{"compound": "hexagonal CrVS₄", "space_group": "P6̄m2", "system": "neutral chromium antisite on the vanadium site, 24-atom supercell, referenced to the pure elements", "method": "r2SCAN+rVV10", "remark": "doubtful: it includes the strain energy of another functional's geometry", "ΔEf [eV]": 1.05}
{"compound": "tetragonal ordered Si₁.₅Ge₀.₅C", "space_group": "I4̄m2", "system": "nitrogen on the carbon site, 1 out of 10", "method": "GGA-PBE", "substitution energy [eV]": 0.06}
{"compound": "rhombohedral Al₂NP", "space_group": "R3m", "system": "(112̄0) surface plane, thickness t = 6.9 Å", "method": "rSCAN", "remark": "doubtful: it includes the strain energy of another functional's geometry", "surface energy [J m⁻²]": 0.56}
{"compound": "RbTlO", "space_group": "P4/nmm", "system": "(100) surface, 12.7 Å film", "method": "PBE+D3", "remark": "doubtful: it includes the strain energy of another functional's geometry", "surface energy [J m⁻²]": 0.28}